DD-PBE0 on r²SCAN+rVV10 geometries predicts that perovskite BaTiO3 with 5 Ca for Ba in 8 formula units (one quasi-random cell, stress-free, space group Pmm2) (remark: not checked against measurements) has a calculated energy gap of 3.5 eV.
DD-PBE0 on r²SCAN+rVV10 geometries gives perovskite SrHfO3 with 1 Sc for Hf and 1 Ta for Hf in 8 formula units (lowest arrangement found, stress-free, space group P-1) (remark: not checked against measurements) a calculated energy gap of 5.6 eV.